DFT results

Formula & System & Functional & Remark & Harmonic wavenumber of the guest with the glass held still (highest mode) [cm-1] & Harmonic wavenumber of the guest with the glass held still (2nd highest mode) [cm-1] & Harmonic wavenumber of the guest with the glass held still (3rd highest mode) [cm-1] & Harmonic wavenumber of the guest with the glass held still (4th highest mode) [cm-1] & Harmonic wavenumber of the guest with the glass held still (5th highest mode) [cm-1] & Harmonic wavenumber of the guest with the glass held still (6th highest mode) [cm-1] \\
\hline
amorphous SiO2 & one CO2 molecule, at one cell's lowest site, centred 3.04 Å from the nearest atom of the undisturbed glass, closest contact O to O 3.04 Å, at rest & r2SCAN+rVV10 & a learned potential made the glass & 2400 & 1350 & 640 & 640 & 120 & 90 \\